- chalcopyrite CuAlTe2, -0.8% biaxial strain in the (001) plane: DFT-PBEsol (remark: without LO-TO splitting) highest zone-center phonon 320 cm⁻¹